Simulation summary

Na3YO4H2 [R-3m] | r2SCAN | density 3.31 g/cm³ | energy above competing phases 79 meV/atom | cohesive energy 4.34 eV/atom
cesium bismuth fluoride CsBi2F7 [Pmmn], no spin | r2SCAN | density 5.91 g/cm³ | cohesive energy 3.84 eV/atom
actinium tin iodide AcSnI [P-3m1] | r2SCAN+rVV10 | density 6.58 g/cm³ | energy above competing phases 106 meV/atom | cohesive energy 4.08 eV/atom | states at Fermi level 0.34 per eV per atom
ZrTeSe [P3m1] | optB86b-vdW | density 5.86 g/cm³ | energy above competing phases 10 meV/atom | states at Fermi level 0.27 per eV per atom
Lu2SF4 [P4/mbm] | r2SCAN | density 6.42 g/cm³ | cohesive energy 6.02 eV/atom
CmZnAsO [P4/nmm] | r2SCAN | density 9.36 g/cm³ | energy above competing phases -91 meV/atom | cohesive energy 4.67 eV/atom
potassium calcium phosphide KCaP [Pnma] | r2SCAN+rVV10 | density 2.18 g/cm³ | energy above competing phases -72 meV/atom | cohesive energy 3.20 eV/atom
La-Ga compound LaGa2 [P4/nmm] | PBE | density 6.35 g/cm³ | cohesive energy 3.72 eV/atom | states at Fermi level 0.91 per eV per atom
Hf2CO2 [P-3m1] | r2SCAN | density 11.42 g/cm³ | energy above competing phases 166 meV/atom | cohesive energy 7.75 eV/atom
potassium lutetium bromide KLuBr4 [P2/c] | r2SCAN | density 4.02 g/cm³ | energy above competing phases 26 meV/atom | cohesive energy 3.79 eV/atom
La2C2Te [C2/m] | r2SCAN+rVV10 | density 6.09 g/cm³ | energy above competing phases -74 meV/atom | cohesive energy 6.29 eV/atom | states at Fermi level 0.38 per eV per atom
ZrSnSe3 [Pnma] | r2SCAN+rVV10 | density 5.47 g/cm³ | energy above competing phases -2 meV/atom | cohesive energy 4.65 eV/atom
Al6MgSiC4O4 [P3m1] | r2SCAN | density 3.05 g/cm³ | energy above competing phases 70 meV/atom | cohesive energy 5.85 eV/atom
AlZnSbI [P-3m1] | r2SCAN+D4 | density 4.48 g/cm³ | energy above competing phases 115 meV/atom
Sr2Pb2Ti3O10 [Fmm2] | r2SCAN+rVV10 | density 6.80 g/cm³ | energy above competing phases 31 meV/atom | cohesive energy 6.10 eV/atom
Re2YSiC [Cmcm] | r2SCAN | density 10.75 g/cm³ | energy above competing phases -29 meV/atom | cohesive energy 6.84 eV/atom | states at Fermi level 0.43 per eV per atom
lithium zinc beryllium oxide Li4ZnBeO4 [I-42m] | r2SCAN | density 3.30 g/cm³ | energy above competing phases 200 meV/atom | cohesive energy 4.22 eV/atom
TmSeO3Cl [Pnma] | r2SCAN | density 5.14 g/cm³ | energy above competing phases -63 meV/atom
Pu-Rh compound PuRh [Cmcm] | r2SCAN | density 13.52 g/cm³ | cohesive energy 4.97 eV/atom | states at Fermi level 1.04 per eV per atom
zirconium mercury bismuth nitride Zr2HgBiN [P-3m1] | r2SCAN | density 9.90 g/cm³ | cohesive energy 4.70 eV/atom | states at Fermi level 0.384 per eV per atom
DyIrSi3 [I4mm] | r2SCAN | density 8.60 g/cm³ | energy above competing phases 2 meV/atom | states at Fermi level 0.25 per eV per atom
lithium thallium fluoride LiTlF4 [I41/a] | r2SCAN+rVV10 | density 6.86 g/cm³ | energy above competing phases -27 meV/atom | cohesive energy 3.72 eV/atom
monoclinic GaTe [C2/m] | r2SCAN+rVV10 | density 5.38 g/cm³ | energy above competing phases -87 meV/atom | cohesive energy 3.18 eV/atom [observed: density = 5.44 g/cm³ (monoclinic)]
lanthanum hafnium selenide La2HfSe5 [Pbam] | r2SCAN | density 6.80 g/cm³ | energy above competing phases 21 meV/atom | cohesive energy 5.39 eV/atom
cesium palladium silicide CsPdSi [C2/m] | r2SCAN | density 3.74 g/cm³ | energy above competing phases -6 meV/atom | cohesive energy 3.55 eV/atom | states at Fermi level 0.35 per eV per atom
potassium lead fluoride KPb3F7 [R3m] | r2SCAN | density 6.36 g/cm³ | energy above competing phases 35 meV/atom | cohesive energy 3.99 eV/atom
TiCu2Si2 [I4/mmm] | r2SCAN | density 5.71 g/cm³ | cohesive energy 4.66 eV/atom | states at Fermi level 0.222 per eV per atom
Hf-Cu-In compound HfCu4In [F-43m] | r2SCAN | density 10.54 g/cm³ | energy above competing phases 17 meV/atom | cohesive energy 4.19 eV/atom | states at Fermi level 0.50 per eV per atom
Na2S2O3 [Pnma] | r2SCAN | density 2.27 g/cm³ | energy above competing phases 89 meV/atom | cohesive energy 3.91 eV/atom [observed: Na2S2O3 (P21/c): density = 2.345 g/cm³]
Ba2InNbO6 [Fm-3m] | r2SCAN+rVV10 | density 6.77 g/cm³ | energy above competing phases -68 meV/atom | cohesive energy 6.08 eV/atom
barium molybdenum phosphide BaMo2P2 [I4/mmm] | PBE | density 6.18 g/cm³ | energy above competing phases 43 meV/atom | cohesive energy 4.97 eV/atom | states at Fermi level 0.65 per eV per atom
SrPt2Ge2 [I4/mmm] | PBE | density 10.01 g/cm³ | energy above competing phases 53 meV/atom | cohesive energy 4.77 eV/atom | states at Fermi level 0.53 per eV per atom